DFT results

At the PET-OMat-S (machine-learned potential) level, Au2PbS3 in Cc (-0.5% [010] uniaxial strain) (remark: doubtful) shows an average volume per atom of 35.4 Å^3/atom.
At the PBE+D3(BJ) level, VPt2Se4Te2 in P-3m1 (+2% biaxial strain in the (0001) plane) shows a perpendicular strain ε_⊥ along the (0001) normal of -2.435 %.
At the vdW-DF-cx level, Al2Ga2InP5 in Imm2 (-3.6% biaxial strain in (010), no Poisson relaxation) shows an average electron effective mass of 0.36 m0.
According to SevenNet-0 (machine-learned potential), Ag11CuSn4 in Pm has an average volume per atom of 19.1 Å^3/atom.